[DFT (r2SCAN)] non-crystalline InGaZnO4 formed by cooling at 270 kelvin per picosecond, O atom (bonded to 2 Ga and 1 Zn; to 1 In, 1 Ga and 1 Zn without the defect; 3.95 Å from the defect) at an O vacancy holding one H (charge -1; as H on metal; the missing O was bonded to 1 In, 1 Ga and 2 Zn; nearest metals Zn at 1.8 Å, In at 2.0 Å, Ga at 2.2 Å, Zn at 2.3 Å and In at 3.4 Å) (remark: such values missed their lab check; a learned potential made the glass; it may ionize in a larger cell; metals trap two of the electrons, and in HSE06 such forms are almost never as stable as charge +1; includes a lasting rearrangement of the glass): quadrupole coupling C_Q of ¹⁷O = 5.18 MHz, field-gradient asymmetry η = 0.53